Computed values

| Compound | System | Method | Remark | Energy change from the stoichiometric interface (relative to N2 at 0 K, uncorrected) [eV per N added] |
|---|---|---|---|---|
| MFM capacitor at V = 0 (film: Pca21 ZrO2 (001), both electrodes: Mo (110)) | 8 cation planes thick, bcc Mo strained to fit the film, abrupt single-domain model, polarization counted from cubic fluorite, with 1/2 N added for each outermost cation at its top interface, polarized toward the top interface | RPBE on r2SCAN+rVV10 geometries | not checked against measurements; includes any change in the interface's reconstruction | -1.22 |